{"formula": "SrRhZn3(100) surface", "sg": "No. 129", "xc": "DFT (r2SCAN)", "vacuum work function [eV]": 3.7}
{"formula": "RuNbO4(110) surface", "sg": "No. 109", "xc": "DFT (r2SCAN)", "vacuum work function [eV]": 6.2}